Calculated properties

Ti$_{6}$IrGa (space group Pm$\bar{3}$, No. 200), (110) face; PBEsol; work function φ: 3.3 eV
ZrN (space group P63/mmc), (10-11) surface; r²SCAN; work function φ: 3.1 eV; vs experiment: ZrN (Fm-3m): work function 3.9 eV
NbW$_{9}$ (space group P2/m, No. 10), (001) face; r²SCAN; work function φ: 3.9 eV
HfNi$_{4}$Be$_{2}$Si$_{2}$ (space group P4/mmm, No. 123), (112) face, no spin; r²SCAN; work function φ: 4.9 eV
ErPt$_{2}$ Laves phase, (110) face; r²SCAN; work function φ: 4.1 eV
MgPd$_{2}$ (space group I4/mmm, No. 139), (001) face; r²SCAN; work function φ: 4.7 eV
ZnCr5S6 (space group P-31m), (10-10) surface; r²SCAN; work function φ: 4.6 eV
erbium cobalt boride ErCo2B2 (space group I4/mmm, no. 139), (116) surface, NSP calculation; r²SCAN; work function φ: 3.7 eV
Y2InGe2 (space group P4/mbm), (301) surface; r²SCAN; work function φ: 3.8 eV
ThTa3Ni2 (space group P6/mmm), (20-21) surface, no spin; r²SCAN; work function φ: 3.8 eV
Zr3P (space group P42/n), (411) surface; r²SCAN; work function φ: 3.7 eV
ZrNi$_{3}$Be$_{2}$ (space group Cmmm, No. 65), (201) face, no spin; LDA; work function φ: 4.7 eV
NbV2W7 (space group P2/m), (011) surface; r²SCAN; work function φ: 4.3 eV